Simulation summary

crystal & space group & system & functional & remark & conduction band minimum below the vacuum level [eV] & lab value \\
\hline
monoclinic BiIn3Se6 & P2_1/m & (010) facet, 8.3 Å thick film & DFT-r2SCAN & - & 4.1 & - \\
ordered InSe0.25S0.75 & - & sheet & DFT-r2SCAN & doubtful & 4.3 & - \\
BaAg2HfSe4 & I222 & (001) surface, 8.5 Å film & DFT-HSE06 & - & 3.4 & - \\
alpha-cristobalite GeO2 & P41212 & (101) surface, 8.2 Å film & SCAN+rVV10 & - & 5.0 & - \\
cubic YFeF6 & Fm-3m & (001) facet, 8.2 Å thick film & LDA+U & - & 5.9 & - \\
hexagonal LaBr3 & P63/m & (0001) surface, 11.1 Å film & DFT-r2SCAN & - & 3.5 & - \\
monoclinic SrMnZrN3 & P2_1/m & (010) facet, 9.9 Å thick film & DFT-r2SCAN & doubtful & 2.8 & - \\
trigonal potassium bismuth sulfide (KBiS2) & P-3m1 & (10-10) facet, 10.5 Å thick film & DFT-r2SCAN & - & 3.3 & - \\
Mo2SeTe3 & Cm & sheet, 2 layers & rSCAN & doubtful & 4.4 & - \\
Ag2SnS2Te & Cmc21 & (100) surface, 6.1 Å film & DFT-r2SCAN & - & 4.1 & - \\
monoclinic Sr2CdTeO6 & C2/m & (010) facet, 11.5 Å thick film & HSEsol & - & 4.3 & - \\
ordered GaTe0.5S0.5 & - & sheet & DFT-HSE06 & doubtful & 3.5 & - \\
monoclinic ordered Hf0.8Zr0.2Se2 & C2/m & sheet, number of layers: 1 & rev-vdW-DF2 & - & 5.2 & - \\
BaGaSbF & P4/nmm & (100) surface, 9.6 Å film & DFT-HSE06 & - & 3.0 & - \\
CuSO4 & - & N substituting for O (1-fold site) in a sheet, 1 in 16 & DFT-HSE06 & not the ground state; doubtful & 7.6 & - \\
In2Al3P3As2 & Cm & (010) surface, 6.1 Å film & HISS+SOC & - & 4.7 & - \\
monoclinic PbSnS2 & P2_1/c & sheet, 3 layers thick & rVV10 & - & 3.4 & - \\
tetragonal CsAgCl2 & P4/nmm & (100) facet, 12.4 Å thick film & DFT-PBEsol & - & 2.9 & - \\
orthorhombic Ca2ZrO4 & Pbam & (010) facet, 19.6 Å thick film & DFT-r2SCAN & - & 1.2 & - \\
ceria (CeO2) & Fm-3m & (311) surface, 9.8 Å film & DFT-r2SCAN & - & 3.3 & CeO2 (Fm-3m): electron affinity = 4 eV (from conduction band minimum versus vacuum) \\
chalcopyrite GaAlAs2 & I-42d & (110) surface, 10.0 Å film & mBEEF & - & 4.4 & - \\
rhombohedral Ga3AlAs3Sb & R3m & (11-20) facet, 10.2 Å thick film & DFT-PBEsol & - & 4.4 & - \\
trigonal cesium hexachlorostannate (Cs2SnCl6) & P-3m1 & (10-10) facet, 12.5 Å thick film & DFT (LDA) & - & 3.7 & - \\
LaCN2F & P21/m & (110) surface, 9.4 Å film & r2SCAN+rVV10 & - & 2.1 & - \\